Computed values

We ran r2SCAN+rVV10 on tetraisopropoxohafnium adsorbed on TiN(111) terminated by a full O overlayer where the next N plane would sit, with one H per three O (1.62 nm² cell) and found that its d(Hf_ads–O_surf), shortest is 2.18 Å, its d(O_ads–H_surf), shortest is 1.39 Å, its maximum Hf-O bond elongation upon adsorption is 5 % and its sum of the Bader net atomic charges over the adsorbed molecule is 0.14 e.
We ran r2SCAN+rVV10 on tetrakis(ethylmethylamido)hafnium adsorbed on Si(100)-(2×1), with one OH and one H on each dimer, and every OH on the same side of the row (1.18 nm² cell) (remark: crowded by its periodic images) and found that its d(Hf_ads–O_surf), shortest is 2.43 Å, its d(N_ads–H_surf), shortest is 1.68 Å and its maximum Hf-N bond elongation upon adsorption is 5 %.
We ran r2SCAN+rVV10 on HfCl4 adsorbed on a full inhibitor layer of (dimethylamino)dimethyl(octyl)silane (bound by SiMe2(nOct)(NMe2) + H* → SiC10H23* + C2H7N; 2.8 per nm²), less one molecule per cell, on amorphous SiO2 with 4.1 OH per nm² (1.45 nm² cell) (remark: one patch of a glass that a learned potential made; the reference layer relaxed to a lower form; the slab has a lower form) and found that its d(Hf_ads–O_surf), shortest is 2.25 Å, its vertical position of the precursor's Hf atom relative to the topmost non-hydrogen atom of the unperturbed layer, positive above is -5.9 Å and its sum of the Bader net atomic charges over the adsorbed molecule is -0.06 e.
When tetrakis(dimethylamido)hafnium adsorbed on a full inhibitor layer of pyridine (bound by pyridine → C5H4N* + H*; 2.0 per nm²), less one molecule per cell, on amorphous MoO3 with 4.1 OH per nm² (a model of molybdenum's native oxide) (1.46 nm² cell) is calculated with r2SCAN+rVV10 (remark: one patch of a glass that a learned potential made), the d(Hf_ads–O_surf), shortest is 2.26 Å, the vertical position of the precursor's Hf atom relative to the topmost non-hydrogen atom of the unperturbed layer, positive above is 0.4 Å and the sum of the Bader net atomic charges over the adsorbed molecule is 0.15 e.